Calculated properties

[transition-state theory on HSE06-D3(BJ)//r2SCAN+rVV10] clean Si(001)-(2×1), reaction NH3(g) → NH2* + H* (dissociative adsorption) at neighbouring atoms of two dimers in one row (bare Si and bare Si), surface supercell of 2.36 nm² (remark: r2SCAN+rVV10 missed its lab check on barriers; the path was followed in a higher electronic state): lg(r/s⁻¹) per free surface site, gas → TS, 1 Torr, 600 °C = 4.5, lg(r/s⁻¹) per free surface site, gas → TS, 1 Torr, 800 °C = 4.1, lg(r/s⁻¹) per free surface site, gas → TS, 1 Torr, 1000 °C = 3.9, log10(k/s⁻¹) from the adsorbed state at 400 °C = 4.6, log10(k/s⁻¹) from the adsorbed state at 600 °C = 6.4, log10(k/s⁻¹) from the adsorbed state at 800 °C = 7.5
[transition-state theory on r2SCAN+rVV10] amorphous SiO₂ terminated with free OH groups at 1.4 per nm², etch step (*O)3Si(OH) + HF(g) → (*O)3SiF + H2O(g) (HF replacing OH), initial coordination shell of the reacting Si: 4 O at 1.62, 1.63, 1.65 and 1.66 Å, scissile bond 1.62 Å, supercell area 1.45 nm² (remark: this method missed its lab check on barriers; one patch of a glass that a learned potential made; one site of one small amorphous model; the surface is metastable, as it has a lower form): common logarithm of the rate in s⁻¹ per empty site for crossing the barrier from the gas at 1 Torr and 25 °C = -5.7, common logarithm of the rate in s⁻¹ per empty site for crossing the barrier from the gas at 1 Torr and 250 °C = -2.2, common logarithm of the rate in s⁻¹ per empty site for crossing the barrier from the gas at 1 Torr and 600 °C = -0.4, log10(k/s⁻¹) for barrier crossing from the adsorbed state at 25 °C = -3.7, log10(k/s⁻¹) for barrier crossing from the adsorbed state at 250 °C = 2.9, log10(k/s⁻¹) for barrier crossing from the adsorbed state at 600 °C = 6.3